Calculated properties

Calculations on MgCp2 adsorbed on amorphous SiO2 with 4.1 OH per nm² (coverage 0.69 per nm², intact) with rev-vdW-DF2//r2SCAN+rVV10 (remark: the same calculation in r2SCAN+rVV10 missed its lab check; partly dissociated, with a bond stretched by over 18%; one small patch, and a learned potential made the glass; the surface is metastable, as it has a lower form) yield an E_ad (negative values indicate attraction to the surface) of -1.05 eV.
Calculations on the reaction Ni(dmap)2* → Ni(dmap)* + dmap* on Ni/Si-terminated NiSi(111) precovered with 10.4 O per nm² (1.54 nm² cell, dmap: 1-dimethylamino-2-propoxide) with harmonic transition-state theory on RPBE//rev-vdW-DF2 (remark: the layer has a lower arrangement that the search missed; the barrier may be far too high, as the path may not begin at the reactant's lowest pose; the surface itself rearranges; counts from the reactant's rearranged layer; the top may be too high, as its layer is in a higher form than the reactant's; may include a further rebuilding of the surface; a lower path may have been missed; any barrier to entering the layer is left out) yield a log₁₀ of the reaction probability per gas-surface collision at 300 °C, without blocking by the layer of -12.1.
With rev-vdW-DF2, we obtain for MoCl4(ads) on B-precovered Mo(321) with an B areal density of 16.2 × 10^14 cm⁻² (1.11 nm² cell) (remark: this method missed its lab check on clean surfaces; a pose with a barely broken bond is lower; an adsorbed state may be short-lived; it may split as it lands; the search may have missed a lower arrangement of the layer) an adsorption energy, with more negative values meaning stronger binding of -3.44 eV and a weakening of adsorption relative to the clean surface (positive if weaker) of 2.53 eV.
Calculations on N on P's site next to S on P's site in zinc-blende GaP [F-43m] (charge 0, spin 1/2, about Cs symmetry, nucleus: Ga with 1 N at 2.03 Å and 3 P at 2.37 to 2.40 Å, 3.33 Å from the atom with the most spin) with DD-PBE0 on HSE06 geometries (remark: this charge is never the stable one; the isotropic part lacks core polarization) yield an isotropic hyperfine parameter a(⁶⁹Ga) of 340 MHz and a Ga-69 dipolar hyperfine constant A_dip (A∥ = A_iso + 2A_dip) of 7.65 MHz.
With HISS, we obtain for a silicon vacancy near the interface of HfO2/SiO2 on the (110) surface of Si (0.6 Å into the Si from interface 4, the lower (110) face of Si against SiO2, at a site bonded to 1 O + 3 Si, Fermi level at the VBM of Si, against Si) (remark: one site in one model; includes a wider rearrangement of the stack; not converged with the cell's size; not checked against measurements) a defect formation energy in charge state +2 of 2.64 eV and a defect formation energy in charge state +1 of 3.05 eV.
With rev-vdW-DF2, we obtain for SiH2I adsorbed on the silicon-terminated (112) face of tetragonal WSi2 already covered with 12.9 oxygen atoms per square nanometer (1.24 nm² cell) (remark: the surface itself rearranges; may include a further rebuilding of the surface) a q_ads (Bader) of -0.01 e, an adsorption-induced work function shift Δφ of -0.43 eV and a highest harmonic vibrational frequency of the adsorbate of 2180 cm⁻¹.
With rev-vdW-DF2, we obtain for the elementary step CH3CH2CH2CH* → CH3CH2CH2C* + H* at the Al/Ru-terminated (110) surface of RuAl (remark: not checked against measurements) a reaction energy E_rxn, non-interacting separate adsorbates of -0.77 eV.
Calculations on a Ga atom (bonded to 4 O; 3.83 Å from the defect) at an O vacancy holding two H (charge +2; as one H on metal and a hydroxyl; the missing O was bonded to 2 Ga and 1 Zn; nearest metals Ga at 1.8 Å, Ga at 1.9 Å, Zn at 3.2 Å, Ga at 3.4 Å and Ga at 3.5 Å) in gallium zinc oxide (amorphous, 2 Ga per 1 Zn) with LAK on r2SCAN geometries (remark: such values missed their lab check; a learned potential made the glass) yield a NQCC C_Q for Ga-71 of 19.6 MHz.
With PBEsol on HSE06 geometries, we obtain for the F_O–Y_Zr complex in ZrSiO4 [I41/amd] (charge +1, spin 1/2, about C1 symmetry) a sum of F atomic spin populations of 0.00 electrons, a sum of O atomic spin populations of 1.03 electrons, a sum of Si atomic spin populations of -0.01 electrons, a sum of Y atomic spin populations of 0.00 electrons and a sum of Zr atomic spin populations of -0.02 electrons.
Calculations on the reaction Ir(Cp)* + H* → Ir* + CpH* on Ir(100) with optB88-vdW//rev-vdW-DF2 (remark: the same calculation in rev-vdW-DF2 missed its lab check; only an estimate, as no saddle converged) yield an E_a relative to separately adsorbed reactants of 2.13 eV.
Calculations on the gas-phase protolysis SiCl(CH3)3 + HI → SiClI(CH3)2 + CH4 with PBE0-D3(BJ)//ωB97X-D3(BJ) (remark: the same calculation in ωB97M-V missed its lab check on activation energies) yield an activation enthalpy ΔH‡ at 298 K for the singlet pathway from isolated reactants of 128.0 kJ/mol.
With binary-encounter-Bethe (BEB) theory on G0W0 levels//ωB97X-D3(BJ), we obtain for gaseous NiBr2 (name: nickel dibromide) (remark: not checked against measurements) a maximum total ionisation cross section by electron impact of 11.2 Å² and an electron energy at the ionization cross section maximum of 70 eV.
Calculations on the reaction SiCl(CH3)3* → SiCl(CH3)2* + CH3* on Cu(111) with harmonic transition-state theory on RPBE//rev-vdW-DF2 (remark: a lower path, on which other bonds change too, may exist; only an estimate, as no saddle converged; the reactant is unbound in this method, so this means little) yield a log10 of the forward rate constant in s⁻¹ at 200 °C of -10.6, a log10 of the forward rate constant in s⁻¹ at 300 °C of -6.8 and a log10 of the forward rate constant in s⁻¹ at 400 °C of -4.1.
Calculations on the Ba_In defect in ordered In0.25Al0.75P [P-43m] (an ordered alloy) with r2SCAN with HSE06 band edges (remark: a further charge may be stable; this method missed its lab check) yield a most positive stable charge state of 1 e and a q_min (lowest stable charge state) of -1 e.
With HISS, we obtain for interstitial chlorine in amorphous indium zinc oxide (In:Zn = 2:1) (at a site where it rests at charge -1 as a chloride ion, with Cl bonded to Zn at 2.40 Å, In at 2.62 Å, In at 2.68 Å, Fermi level at the conduction band minimum, against ½Cl2) (remark: a learned potential made the glass; not checked against measurements; one site in one model; includes a lasting rearrangement of the glass) a formation energy in charge state -1 of -0.93 eV.
Calculations on an ordered monolayer of the thiol C4H10S (R-SH → RS* + ½ H2, R = butyl) on pristine Al(111) with BEEF-vdW on rev-vdW-DF2 geometries (remark: this kind of calculation missed its lab check) yield a most favourable monolayer density in terms of energy per molecule (of 3.63, 4.15 and 4.84) of 3.63 molecules/nm².
With DFT-r2SCAN, we obtain for the Cl_O–Mg_Zr complex in monoclinic ZrO2 (charge -1, on the O site with 3 Zr at 2.05 to 2.16 Å) (remark: such values missed their lab check) an O 1s E_B(defective) − E_B(pristine) in the initial-state picture for an atom 3.5 Å from the defect centre of -0.09 eV, an O 1s E_B(defective) − E_B(pristine) in the initial-state picture for an atom 3.7 Å from the defect centre of -0.17 eV and an O 1s ΔBE (initial state, defective minus perfect crystal, 2-atom average at 3.9 Å from the defect center) of -0.08 eV.
With DFT-r2SCAN, we obtain for Sc at the Mo(001)/TiN(001) coincidence interface (most stable site, one solute atom per 0.79 nm², matched at 8:9 surface cells, rotated by 45°, TiN strained by -0.7% and -0.7%) (remark: an idealized interface, with no sites tried inside the TiN) a closest Sc-N separation at the solute atom of 2.30 Å, a closest Sc-Mo separation at the solute atom of 2.91 Å, a closest Sc-Ti separation at the solute atom of 3.14 Å, a Bader partial charge of the Sc impurity atom of 1.53 e, a μ_Hirshfeld(Sc solute) of 0.00 Bohr magnetons and a V_Vor(Sc solute) of 18.5 Å^3.
Calculations on a surface Ti atom (bonded to 5 O, and to C of the adsorbate; 0.7 Å below the adsorbate-free surface's top heavy atom) beside intact adsorbed AlMe3 on pristine (101) facet of anatase TiO2 (coverage 0.86 per nm²) with HSE06 ΔSCF on r2SCAN+rVV10 geometries (remark: its lab check passed, but had no case like this; less sure, as electrons probably drifted into a level that the hole pulls down; less sure for a transition metal in a compound) yield a XPS chemical shift of Ti 2p3/2 from the substrate component of -0.17 eV.
Calculations on atomic I on the mixed Co/Si-terminated CoSi2(110) surface with rev-vdW-DF2 (remark: this method missed its lab check) yield an adsorption energy, with more negative values meaning stronger binding of -2.63 eV and an E_form using HI gas and H2 gas as references of -1.51 eV.
Calculations on a bilayer of GaSe-type In2SSe (S-In-In-Se from the bottom) in AbbA CbbC stacking (sites lettered from the bottom, anions in capitals) with r2SCAN+rVV10 (remark: not checked against measurements) yield a VBM relative to the vacuum level above (at 0.19 of the way from Γ to K) of -5.977 eV, a projected weight of the highest-energy valence band state on layer 1 from the bottom of 60 %, a projected weight of the highest-energy valence band state on layer 2 from the bottom of 40 %, a Γ-valley conduction band edge E_c relative to the vacuum level on the upper side of -4.350 eV, a fraction of the CBM state localized on layer 1 from the bottom of 34 % and a fraction of the CBM state localized on layer 2 from the bottom of 66 %.
With ωB97M-V//ωB97X-D3(BJ), we obtain for the addition reaction MoO2Cl2 + HBr → MoO(OH)BrCl2 in the gas phase an Eckart tunnelling factor κ at 100 °C for the highest TS of 1.9, an Eckart tunnelling factor κ at 200 °C for the highest TS of 1.5, an Eckart tunnelling factor κ at 300 °C for the highest TS of 1.3 and an Eckart tunnelling factor κ at 400 °C for the highest TS of 1.2.
Calculations on the reaction W(PF3)4(g) + e⁻ → W(PF3)3⁻(g) + PF3(g) with B2GP-PLYP-D3(BJ)//ωB97X-D3(BJ) (remark: not checked against measurements) yield a thermodynamic energy threshold E_thr at 0 K of -0.35 eV.
With HISS, we obtain for the Ta_Hf–H_i complex in ordered Hf0.5Zr0.5O2 [Pc] (net spin 1 μB at charge -1 and 0 μB at charge -2, in a metastable form at charge -1) (remark: a lower electronic state was found; such values missed their lab check) a vertical photoionization energy for electron emission from charge state -2 of 2.30 eV.
Calculations on gaseous AuMe2 (name: dimethylgold) with binary-encounter-Bethe (BEB) theory on Hartree-Fock orbitals with an ωB97M-V threshold (remark: not checked against measurements) yield a total ionization cross section at an incident electron energy of 10 eV of 0.250 Å².
With rev-vdW-DF2//r2SCAN+rVV10, we obtain for the reaction OH(surface) + 1/2 F2(g) → F(surface) + 1/2 O2(g) + 1/2 H2(g) on GaN(10-10):OH,H (one OH per top Ga, one H per top N) with 4.1 OH nm⁻² → F (0.99 nm² cell) (remark: not checked against measurements) an integral reaction energy at this coverage, averaged from zero coverage of -0.52 eV.
With PBEsol + non-self-consistent spin-orbit coupling on rescaled r2SCAN geometries, we obtain for a free-standing 2 nm thick (101) film of Al3Zr [I4/mmm] (D023 structure, 41 atomic layers, both faces Al-terminated and cut 0.49 Å above the next Al layer, 300 K, current along [010]) (remark: not checked against measurements) a ballistic Landauer conductance per width of 9.29 G₀/nm, an area-specific ballistic conductance G_bal/A of 0.361 ×10¹⁵ S/m², a Sharvin conductance per unit area relative to the bulk value of 0.819 and a ratio of electrical conductivity to that of the bulk for a common constant relaxation time of 0.445.
With DFT-r2SCAN, we obtain for the Ca_Ir defect in IrO2 [P42/mnm] a partial charge on calcium from Bader analysis of 1.58 e, a μ(Ca) of 0 Bohr magnetons, a relaxation volume of 8.7 Å^3 and a minimum Ca-O distance of 2.12 Å.
With PBEsol on HSE06 geometries, we obtain for the Os_Mg defect in MgO [Fm-3m] (charge +2, spin 1, about D4h symmetry, nucleus: Mg with 6 O at 2.04 to 2.17 Å, 3.04 Å from the atom with the most spin, mean of 8 alike) (remark: the isotropic part lacks core polarization) a ²⁵Mg isotropic hyperfine coupling constant of -1.42 MHz and an axial component b of the ²⁵Mg hyperfine tensor (A_∥ = A_iso + 2b) of -0.21 MHz.
With r2SCAN+rVV10, we obtain for a Si atom (in C4H13N2Si; bonded to H and 2 N, and to O of the surface) of the adsorbed product of the step O-H* + SiH(NMe2)3 → O-SiH(NMe2)2* + HNMe2 on hydroxylated monoclinic HfO2(-111), with 2.3 terminal OH, 2.3 bridging OH and 2.3 H2O per nm² (coverage 0.76 per nm²) (remark: the product may have lower forms) a Si-H bond distance of 1.48 Å, a distance from Si to its nearest bonded N neighbour of 1.71 Å, a Si-N bond length (max) of 1.80 Å, a silicon–oxygen bond distance to the surface of 1.61 Å and a z − z(top heavy atom of the adsorbate-free surface) of 0.8 Å.
With r2SCAN-D4/SMD//B3LYP-D4, we obtain for the aqueous cleavage of the Si-B bond of SiH2(OH)-BH3⁻ (a cluster model of boron-doped silicon) by OH⁻ with N(CH3)4⁺ (3 further explicit waters, etchant at 1 mol/L, its parts already together, direct path with no adduct) (remark: this method missed its lab check; the change with temperature is unreliable) a log10(k_Eyring/s⁻¹) per bond at 80 °C with 1 mol/L pre-associated etchant of -6.6.
Calculations on the reaction Ru(C6H6)(chd)* → Ru(C6H6)* + chd* on Ru(10-15) precovered with 5.9 CO per nm² (1.69 nm² cell, chd: 1,3-cyclohexadiene) with harmonic transition-state theory on RPBE//rev-vdW-DF2 (remark: an adsorbate's ring lies on the surface, and has nearly left its metal; the barrier may be too high, as the path starts above the reactants' lowest state; DFT didn't follow the whole path; may be too fast, as any rise to the separated fragments isn't counted) yield a log10 of the forward rate constant in s⁻¹ at 200 °C of -11.4, a log10 of the forward rate constant in s⁻¹ at 300 °C of -7.1 and a log10 of the forward rate constant in s⁻¹ at 400 °C of -4.1.